We ran DFT-r2SCAN on Ba2 Br6 K1 Na1 (space group R3, No. 146) (+0.75% biaxial strain in the (0001) plane) and found that its static dielectric constant ε0 is 5.9.
We ran DFT-PBEsol on Au2Al2Se3Te (space group C2) (at 4 GPa) (remark: doubtful) and found that its static dielectric constant ε0 is 16.2.
We ran DFT-r2SCAN on LiNbO2 (space group P63/mmc) (+2% biaxial strain in the (10-10) plane) and found that its static dielectric constant ε0 is 16.7.
We ran DFT-PBEsol on Ag1 C2 K1 (space group P4/mmm, No. 123) (remark: doubtful: it relaxed to a cell whose proportions differ from the given one's by over 8%) and found that its static dielectric constant ε0 is 5.9.